Simulation summary

r²SCAN predicts that Hf6Ni2B (space group P-62m) (no spin) has an E_f of -0.26 eV per atom.
r²SCAN gives CsSr4YAs4 (space group #11) a magnetic moment per atom of 0.00 μB/atom.
diffusion Monte Carlo on cohesion (with LDA's fixed nodes, against r2SCAN+rVV10) predicts that Ca3Al2As4 (space group C2/m) has a change in cohesive energy on going from DFT to diffusion QMC of -0.29 eV per atom.
r²SCAN gives Ca2CuIn (space group #59) a cell volume per atom of 26.2 A^3/atom.
r²SCAN gives ReCoCu2AuGe (space group #1) (remark: the magnetic order is undecided) a magnetic moment per atom of 0.01 μB/atom.
r²SCAN gives a (01-15) slab of indium(III) fluoride (space group #167) (remark: may be polar) a surface energy per unit area of 0.98 J m⁻².
GW (G0W0 from r2SCAN) predicts that ZnGe(NH3)2S3 (space group #146) (start: r²SCAN) has a theoretical band gap E_g of 4.80 eV.
r²SCAN gives MnFeB (space group C2/m) a magnetic moment per atom of 0.00 μB/atom.
r²SCAN predicts that TiFeBe4 (space group #216) has a cell volume per atom of 9.4 A^3/atom.
r2SCAN+U predicts that Sr4Mn3O9 (space group #150) has a magnetic moment per atom of 0.00 μB/atom.
r²SCAN gives La2MoO6 (space group #165) a shear elastic modulus of 55 GPa and an elastic modulus of 145 GPa.
r2SCAN+U predicts that SrBiCoSbO6 (space group #7) has an E_f of -1.91 eV per atom.
r2SCAN+rVV10 predicts that boron bismuthide (space group #2) has an E_f of 0.06 eV per atom.
HSE predicts that SbB2O2F5 (space group #2) has a theoretical minimum direct band gap of 6.66 eV.
r²SCAN gives WGa9 (space group #8) a cell volume per atom of 19.5 A^3/atom.
r²SCAN gives Cr3TaS8 (space group #187) a largest atomic magnetic moment of 1.78 Bohr magnetons, a μ_0M of 0.03 T and an absolute value of the spin polarization at E_F of 26 %.